With BEEF-vdW on rev-vdW-DF2 geometries, we obtain for an ordered monolayer of the carboxylic acid C19H38O2 (R-COOH → RCOO* + ½ H2, R = octadecyl) on bare W(110) surface (1-molecule cell, 3.54 molecules/nm²) (remark: not checked against measurements) a bare-substrate work function of 5.06 eV.

Calculations on an ordered monolayer of the thiol C4H10S (R-SH → RS* + ½ H2, R = butyl) on bare Au(111) surface (1-molecule cell, 4.58 molecules/nm²) with optB88-vdW on rev-vdW-DF2 geometries (remark: not checked against measurements; noisy by about 0.05 eV; without the herringbone reconstruction) yield a bare-substrate work function of 5.46 eV.

Calculations on an ordered monolayer of the carboxylic acid C5H10O2 (R-COOH → RCOO* + ½ H2, R = butyl) on bare Mo(110) surface (1-molecule cell, 3.58 molecules/nm²) with optB88-vdW on rev-vdW-DF2 geometries (remark: not checked against measurements; noisy by about 0.05 eV) yield a bare-substrate work function of 4.85 eV.

With optB88-vdW on rev-vdW-DF2 geometries, we obtain for an ordered monolayer of the carboxylic acid C7H5F9O2 (R-COOH → RCOO* + ½ H2, R = 1H,1H,2H,2H-perfluorohexyl) on bare Cu(111) surface (1-molecule cell, 2.6 molecules/nm²) (remark: not checked against measurements; noisy by about 0.05 eV) a bare-substrate work function of 5.09 eV.